Simulation summary

According to LDA, a neutral vacant O site in H₂MnO₂ (space group C2/m, No. 12) (supercell size: 30 atoms) has a total magnetic moment per cell of 0.000 μ_B and a largest single-site spin moment (m_max) of 4.796 μ_B. At the LDA level, a neutral Se vacancy in Mo2SeTe3 (space group P3m1) (24-atom cell) shows a total magnetic moment per cell of 0.000 μ_B and a largest single-site spin moment (m_max) of 0.000 μ_B. At the GGA-PBE level, a neutral vacant Si site in 3C-SiC (space group F4̄3m, No. 216) (supercell size: 32 atoms) shows a total magnetic moment per cell of 2 μ_B and a largest single-site spin moment (m_max) of 0.139 μ_B. According to GGA-PBEsol, a neutral vacant Ga site (site 2 of 2) in InGa₂AlO₆ (space group R3, No. 146) (supercell size: 40 atoms) has a total magnetic moment per cell of 3 μ_B and a largest single-site spin moment (m_max) of 0.339 μ_B. According to GGA-PBEsol, a neutral vacant W site in WO₃ (space group Pm3̄m, No. 221) (supercell size: 32 atoms) has a total magnetic moment per cell of 6 μ_B. At the GGA-PBE level, a neutral vacant Si site (site 10 of 11) in GeSi₁₁ (space group P3m1, No. 156) (supercell size: 36 atoms) (remark: doubtful) shows a total magnetic moment per cell of 0.123 μ_B and a largest single-site spin moment (m_max) of 0.024 μ_B. According to r²SCAN, C substituting for N (next to 2 Ge and 2 Hf) in Hf3Ge3N8 (space group Imm2) (12.5% C) has a total magnetic moment per cell of 1 μ_B and a largest single-site spin moment (m_max) of 0.382 μ_B. At the PW91 level, F substituting for O (4-fold site) in Li2GeO3 (space group Cmc21) (1 in 18) shows a total magnetic moment per cell of 1 μ_B and a largest single-site spin moment (m_max) of 0.383 μ_B. According to r2SCAN+D3(BJ), a neutral vacant W site (site 1 of 4) in ordered WS₁.₇₅Se₀.₂₅ (space group P3m1, No. 156) (supercell size: 48 atoms) (remark: doubtful: the moment doesn't fit the electron count, so bands are partly filled on this k-mesh) has a total magnetic moment per cell of 1.291 μ_B and a largest single-site spin moment (m_max) of 0.102 μ_B. At the LDA level, a neutral vacant B site in Ga₂AlBN₄ (space group Pm, No. 6) (supercell size: 32 atoms) shows a total magnetic moment per cell of 3 μ_B and a largest single-site spin moment (m_max) of 0.685 μ_B. According to GGA-PBEsol, a neutral vacant Ge site (site 1 of 2) in HfZrGe₂O₈ (space group I4̄, No. 82) (supercell size: 24 atoms) has a total magnetic moment per cell of 4 μ_B and a largest single-site spin moment (m_max) of 0.633 μ_B. According to r2SCAN+rVV10, Cd substituting for In (site 1 of 3) in In3Ga2AlN6 (space group Cm) (1 in 9) has a total magnetic moment per cell of 1 μ_B and a largest single-site spin moment (m_max) of 0.185 μ_B.